crystal & symmetry & system & method & remark & result \\
\hline
SnGe2SiO8 & C2 & - & mBJ & - & computed band gap 5.20 eV \\
WMoHf2O10 & No. 6 & - & HSE06+D3(BJ) & doubtful: it includes the strain energy of another functional's geometry & energy of mixing from HfWO5 and HfMoO5 in the Pmc21 structure 1.501 meV/atom \\
Ta4SeS & No. 99 & (110) slab, 7.1 Å slab & DFT (PBEsol) & - & surface energy 1.65 J/m² \\
Cd3SeTe2 & No. 5 & neutral vacancy on the Se sublattice, periodic cell with 24 atoms & DFT (r2SCAN) & doubtful: the average over energy may be far from the value at the Fermi level itself, and can even change the other way & density of states within about 0.4 eV of the Fermi level 0.003 states/eV per atom \\
BaZn2Sn2 & - & (100) film, about 7 Å thick, with Na for the outermost Ba & WC & - & density of states within about 0.2 eV of the Fermi level 0.454 states/eV per atom \\
copper monoxide & No. 186 & Ga at the Cu position, dopant: Ga, 25% & DFT (PBEsol) & doubtful & density of states within about 0.4 eV of the Fermi level 0.679 states/eV per atom \\
Mo2WTa & No. 225 & - & DFT (PBEsol) & - & lattice constant a 6.333 Å; density 14.56 g/cm³; mean distance to the nearest neighbour 2.742 Å; shortest distance between two atoms 2.742 Å \\
Ni3Zn2Pt & C2/m & - & DFT (PBE) & - & mean distance from Zn to its 12 nearest neighbours 2.614 Å; mean distance from Pt to its 12 nearest neighbours 2.616 Å \\
PdNi & R-3m & (11-20) surface, 8.1 Å film & DFT (PBE) & - & work function 4.66 eV \\
SnGeO4 & No. 119 & (100) slab, 5.9 Å slab & HSE06@PBE & - & ionization energy 7.72 eV \\
epsilon-tantalum(III) nitride & No. 189 & (10-10) slab, 12.0 Å slab & DFT (PBE) & doubtful: it includes the strain energy of another functional's geometry & surface energy 2.79 J/m² \\
SnCoNa2O4 & No. 12 & - & DFT (PBE) & - & formation energy -1.41 eV per atom \\
shandite-type Pb2Rh3Se2 & - & - & DFT (PBEsol) & - & density of states within about 0.4 eV of the Fermi level 0.486 states/eV per atom \\
ZnCdCl4 & No. 10 & two-dimensional crystal, 2-layer stack & PBE+D3(BJ) & - & cleavage energy 0.20 J/m² \\
AlGaN2 & No. 115 & O at the N position (next to 4 Al), dopant: O, 6.25% & vdW-DF-C09 & - & computed widest gap near the Fermi level 2.503 eV; computed gap between filled and empty levels 0.000 eV \\
Ga6In2TeSe7 & No. 156 & - & MACE-MPA-0+D3(BJ) (machine-learned potential) & - & formation energy -0.52 eV per atom \\